r²SCAN molecular dynamics run on molybdenum (110) (clean starting surface, added fluorine coverage 4.8 nm⁻²), recoil ejection of MoF from the surface, collective kick of the MoF unit (shared ligands in) along the surface normal, outward, 10 Mo–Mo, 1 Mo–F and 2 F–Mo bonds to the surface, Mo at −1.37 Å relative to the highest atom, 0.84 nm² cell, 0 K, one 9.81 eV trajectory finished: rise of the MoF (at 14.33 fs) = 0.56 Å, rise of the MoF (at 29.41 fs) = 1.07 Å, rise of the MoF (at 46.13 fs) = 1.57 Å, rise of the MoF (at 63.99 fs) = 2.04 Å, rise of the MoF (at 86.7 fs) = 2.55 Å, rise of the MoF (at 112.85 fs) = 3.04 Å